{"formula": "clean (0001) facet of Ru", "case": "reaction [C6H15O3Si]* + HfCp2Me2 → Me* + [C6H15O3Si]Hf(C5H5)2Me* (HfCp2Me2 = bis(cyclopentadienyl)dimethylhafnium) at a full inhibitor layer of trimethoxy(propyl)silane (bound by Si(nPr)(OMe)3 → SiC6H15O3* + ½ H2; 1.9 per nm²), less one molecule per cell,, 1.57 nm² slab cell, gas phase at 10 Pa", "xc": "transition-state theory on rev-vdW-DF2//r2SCAN+rVV10", "remark": "not checked against measurements; from a constrained structure, not a true saddle; the product can fall back, so it assumes a further step that takes 1 s; with estimated vibrations", "log₁₀ of the net reaction rate per surface site (s⁻¹) at 150 °C, side reactions ignored": -11.2, "log₁₀ of the net reaction rate per surface site (s⁻¹) at 250 °C, side reactions ignored": -10.2, "log₁₀ of the net reaction rate per surface site (s⁻¹) at 350 °C, side reactions ignored": -10.9}
{"formula": "clean TiN(100)", "case": "tricarbonyl(trimethylenemethane)ruthenium adsorbed on a full inhibitor layer of iodoethane (bound by EtI → C2H5* + I*; 1.7 per nm²), less one molecule per cell,, 1.78 nm² supercell", "xc": "rev-vdW-DF2//r2SCAN+rVV10", "remark": "not checked against measurements; a better pose may have been missed; its electronic state is in doubt", "E_ads of the molecule (negative = bound) [eV]": -0.88}
{"formula": "amorphous SiO2 with 4.1 OH/nm²", "case": "trihydrido(trimethylamine)aluminium adsorbed on a full inhibitor layer of (dimethylamino)trimethylsilane (bound by SiMe3(NMe2) + H* → SiC3H9* + C2H7N; 2.8 per nm²), less one molecule per cell,, 1.45 nm² slab cell, gas phase at 10 Pa", "xc": "transition-state theory on rev-vdW-DF2//r2SCAN+rVV10", "remark": "not checked against measurements; one patch of a glass that a learned potential made; the slab has a lower form; with estimated vibrations", "log10 of the equilibrium site occupancy (fraction of sites) by the intact molecule at 250 °C, neglecting reactions": -7.4}
{"formula": "wurtzite CoO(0001) with 5.7 bridging OH per nm² (a model of cobalt's native oxide)", "case": "MoO2Cl2 adsorbed on a full inhibitor layer of acetylacetone (enol) (bound by Hacac + OH* → C5H7O2* + H2O; 2.8 per nm²), less one molecule per cell,, 1.40 nm² cell", "xc": "transition-state theory on HSE06-D3(BJ)//r2SCAN+rVV10", "remark": "not checked against measurements; with estimated vibrations", "Arrhenius desorption activation energy of the intact molecule at 400 °C [eV]": 3.22, "log10[k_des,mol (s⁻¹)] at 250 °C": -13.3, "log10[k_des,mol (s⁻¹)] at 400 °C": -6.4, "log10[k_des,mol (s⁻¹)] at 550 °C": -2.0}
{"formula": "bare Co(0001)", "case": "reaction [C4H9S]* + CoCp2 → C5H5* + [C4H9S]Co(C5H5) (CoCp2 = bis(cyclopentadienyl)cobalt) at a full inhibitor layer of butanethiol (bound by BuSH → C4H9S* + ½ H2; 6.1 per nm²), 1.47 nm² cell, gas at 10 Pa", "xc": "transition-state theory on rev-vdW-DF2//r2SCAN+rVV10", "remark": "not checked against measurements; a structure isn't fully relaxed; an inhibitor lifts off the surface, over an unknown barrier; from a constrained structure, not a true saddle; its electronic state is in doubt; with estimated vibrations", "Arrhenius activation energy of the surface reaction starting from the adsorbed state at 250 °C [eV]": 4.68, "log10(k/s⁻¹) from the adsorbed state at 250 °C": -33.9}
{"formula": "molybdenum (110) surface with an ordered (2×1) oxygen adlayer in three-fold hollows at half-monolayer coverage", "case": "reaction MoO2Cl2 → MoO2Cl* + Cl*, 1.12 nm² slab cell, gas phase at 10 Pa", "xc": "transition-state theory on r2SCAN+rVV10", "remark": "this method missed its lab check on sticking probabilities; a bond of the adsorbed molecule is much longer than in the gas; a lower path may exist; its electronic state is in doubt; other bonds change too; the path was followed in a higher electronic state", "log10 of the frequency factor for reaction of the adsorbed molecule in s⁻¹ at 250 °C": 13.3, "log10(k/s⁻¹) from the adsorbed state at 250 °C": 11.0}
{"formula": "amorphous MoO3 with 4.1 OH per nm² (a model of molybdenum's native oxide), carrying the product of O-H* + Ru(EtCp)2 → O-Ru(EtCp)* + EtCpH", "case": "reaction Ru(EtCp)* + H2 → RuH(EtCp)* + H* (with that H on an atom that held the fragment), 1.46 nm² cell, gas at 10 Pa", "xc": "transition-state theory on HSE06-D3(BJ)//r2SCAN+rVV10", "remark": "not checked against measurements; from a constrained structure, not a true saddle; its electronic state is in doubt; one patch of a glass that a learned potential made; the product can fall back, so it assumes a further step that takes 1 s; the reference surface relaxed to a lower form; with estimated vibrations", "log₁₀ of the net reaction rate per surface site (s⁻¹) at 150 °C, side reactions ignored": -5.0, "log₁₀ of the net reaction rate per surface site (s⁻¹) at 250 °C, side reactions ignored": -5.5, "log₁₀ of the net reaction rate per surface site (s⁻¹) at 350 °C, side reactions ignored": -6.2, "log₁₀ of the net reaction rate per surface site (s⁻¹) at 450 °C, side reactions ignored": -6.8}
{"formula": "bare W(110)", "case": "reaction AlEt3 → AlEt2* + Et* (AlEt3 = triethylaluminium) at a full inhibitor layer of aniline (bound by aniline → C6H6N* + ½ H2; 2.7 per nm²), less one molecule per cell,, 1.48 nm² cell, gas at 10 Pa", "xc": "transition-state theory on rev-vdW-DF2//r2SCAN+rVV10", "remark": "not checked against measurements; with estimated vibrations", "Arrhenius activation energy of the surface reaction starting from the adsorbed state at 250 °C [eV]": 0.37, "log10(k/s⁻¹) from the adsorbed state at 250 °C": 9.5, "log10(k_−1/s⁻¹) for the reverse step at 250 °C": 7.3, "log10(r_fwd / s⁻¹) per site at 250 °C, reverse reaction neglected": 4.3}
{"formula": "clean (111) facet of Cu", "case": "reaction [C2H2N3]* + Ru(tmm)(CO)3 → [C2H2N3]Ru(tmm)(CO)2* + CO (Ru(tmm)(CO)3 = tricarbonyl(trimethylenemethane)ruthenium) at a full inhibitor layer of 1,2,4-triazole (bound by triazole → C2H2N3* + ½ H2; 5.4 per nm²), 1.48 nm² supercell", "xc": "rev-vdW-DF2//r2SCAN+rVV10", "remark": "not checked against measurements", "ΔE_r for forming the adsorbed products from the non-interacting reactants [eV]": 0.25, "ΔE, separated reactants → separated products [eV]": 0.49}
{"formula": "amorphous HfO2 with 6.7 OH per nm²", "case": "reaction [C6H6N]* + GaMe3 → Me* + [C6H6N]GaMe2 (GaMe3 = trimethylgallium) at a full inhibitor layer of aniline (bound by aniline + OH* → C6H6N* + H2O; 4.2 per nm²), 1.19 nm² cell", "xc": "rev-vdW-DF2//r2SCAN+rVV10", "remark": "not checked against measurements; from a constrained structure, not a true saddle; one patch of a glass that a learned potential made", "TS energy relative to separated reactants [eV]": 1.39, "energy barrier with respect to the adsorbed state [eV]": 1.84}
{"formula": "clean NiAl(110)", "case": "reaction Ru(EtCp)2 → C14H17Ru* + H* (by C-H scission; Ru(EtCp)2 = bis(ethylcyclopentadienyl)ruthenium) at a full inhibitor layer of butanethiol (bound by BuSH → C4H9S* + ½ H2; 6.5 per nm²), 0.92 nm² slab cell, gas phase at 10 Pa", "xc": "transition-state theory on optB88-vdW//r2SCAN+rVV10", "remark": "not checked against measurements; a surface atom is drawn up, over an unknown barrier; an inhibitor lifts off the surface, over an unknown barrier; crowded by its periodic images; from a constrained structure, not a true saddle; includes a rearrangement of the surface; its electronic state is in doubt; with estimated vibrations", "Arrhenius activation energy of the surface reaction starting from the adsorbed state at 250 °C [eV]": 3.02, "log10(k/s⁻¹) from the adsorbed state at 250 °C": -15.1}
{"formula": "non-crystalline RuO2 skin on Ru(0001) carrying 3.8 OH groups per nm² (native oxide of ruthenium, modelled)", "case": "reaction C5H7O2* + H2 → Hacac + H* at a full inhibitor layer of acetylacetone (enol) (bound by Hacac + OH* → C5H7O2* + H2O; 2.5 per nm²), 1.57 nm² slab cell, gas phase at 10 Pa", "xc": "transition-state theory on r2SCAN+rVV10", "remark": "this method missed its lab check on layers' densities and losses; may be too slow, as its settled product isn't used; one patch of a glass that a learned potential made", "Arrhenius activation energy of the surface reaction starting from the adsorbed state at 250 °C [eV]": 1.40, "log10 of the frequency factor for reaction of the adsorbed molecule in s⁻¹ at 250 °C": 12.5, "log10(k/s⁻¹) from the adsorbed state at 250 °C": -1.0, "log10(k_−1/s⁻¹) for the reverse step at 250 °C": 5.1, "k_B T² d ln k_des/dT for the gaseous product at 250 °C [eV]": 1.61, "log10 A (s⁻¹) for desorption of the gaseous product at 250 °C": 17.9}
{"formula": "amorphous Al2O3 with 7.2 OH/nm²", "case": "reaction C8H11O3Si* + H2 → C8H12O3Si + H* at a full inhibitor layer of trimethoxy(phenyl)silane (bound by SiPh(OMe)3 + H* → SiC8H11O2* + CH4O; 1.8 per nm²), 1.11 nm² slab cell, gas phase at 10 Pa", "xc": "transition-state theory on optB88-vdW//r2SCAN+rVV10", "remark": "r2SCAN+rVV10 missed its lab check on layers' densities and losses; crowded by its periodic images; one patch of a glass that a learned potential made; the slab has a lower form; with estimated vibrations", "Arrhenius activation energy of the surface reaction starting from the adsorbed state at 250 °C [eV]": 1.87, "log10(k/s⁻¹) from the adsorbed state at 250 °C": -7.4, "log10 of the reaction probability at 250 °C": -27.6}
{"formula": "Si(100)-(2×1), with one H on each dimer atom, carrying the product of Mo(PhEt)2 → Mo(PhEt)* + PhEt (with further changes of bonds)", "case": "reaction MoH2(PhEt)* + H2 → MoH3(PhEt·H)*, 1.18 nm² slab cell, gas phase at 10 Pa", "xc": "transition-state theory on r2SCAN+rVV10", "remark": "not checked against measurements; a lower path may exist; the precursor's own reaction is doubtful; the product can fall back, so it assumes a further step that takes 1 s", "log₁₀ of the net reaction rate per surface site (s⁻¹) at 150 °C, side reactions ignored": -16.9, "log₁₀ of the net reaction rate per surface site (s⁻¹) at 250 °C, side reactions ignored": -15.7, "log₁₀ of the net reaction rate per surface site (s⁻¹) at 350 °C, side reactions ignored": -14.9, "log₁₀ of the net reaction rate per surface site (s⁻¹) at 450 °C, side reactions ignored": -14.3}
{"formula": "β-Si3N4(0001) with 6.0 OH and 6.0 NH per nm², carrying the product of O-H* + Ru(cymene)(chd) → O-Ru(cymene)(chd·H)*", "case": "H2 adsorbed, 1.50 nm² supercell", "xc": "ωB97M-V//r2SCAN+rVV10", "remark": "not checked against measurements; the slab has a lower form", "E_ads of the molecule (negative = bound) [eV]": -0.11}
{"formula": "wurtzite ZnO(0001) surface hydroxylated with 5.6 OH/nm² at bridging sites", "case": "reaction MoF6 → MoF5* + F*, 1.08 nm² slab cell, gas phase at 10 Pa", "xc": "transition-state theory on rev-vdW-DF2//r2SCAN+rVV10", "remark": "this method missed its lab check on sticking probabilities; other bonds change too; the polar slab has an unscreened field", "log10(k_−1/s⁻¹) for the reverse step at 250 °C": 8.3}
{"formula": "Cu2O(100) with 5.6 bridging OH per nm² (a model of copper's native oxide), carrying the product of Ru(C6H6)(chd) → C12H13Ru* + H* (by C-H scission, and then H2O leaves to the gas, taking the surface's OH with it)", "case": "reaction Ru(chd)(C6H5)* + H2 → Ru(C6H5)(H2)* + chd (with the co-reactant's H-H bond parted), 1.43 nm² supercell", "xc": "rev-vdW-DF2//r2SCAN+rVV10", "remark": "not checked against measurements; the precursor's own reaction is doubtful", "ΔE_r for forming the adsorbed products from the non-interacting reactants [eV]": 0.58, "ΔE, separated reactants → separated products [eV]": 1.22, "energy cost of desorbing the volatile by-product [eV]": 0.64}